Calculated properties

crystal & space group & case & theory & Seebeck coefficient at 900 K (doping 1e+18 per cm³) [μV/K] & Seebeck coefficient at 900 K (doping 1e+19 per cm³) [μV/K] & Seebeck coefficient at 900 K (doping 1e+20 per cm³) [μV/K] & Seebeck coefficient at 900 K (doping 1e+21 per cm³) [μV/K] \\
\hline
half-Heusler LiInSn & F-43m & holes & HSE06 with spin–orbit coupling & -47 & -41 & 24 & 54 \\
GaSiO$_{3}$ & P$\bar{3}$1m & valence-band holes & HSE06 with spin–orbit coupling & 651 & 454 & 267 & 134 \\